## zinc-blende GaAs, uniaxial [111] strain of -3%
PET-OMAD-S (machine-learned potential) results
energy relative to the unstrained cell: 7.667 meV/atom
uniaxial stress, positive in tension: -3.607 GPa

## CoSbS (space group P213, no. 198), uniaxial [001] strain of -0.5%
PBE results
energy relative to the unstrained cell: 0.342 meV/atom
uniaxial stress, positive in tension: -1.202 GPa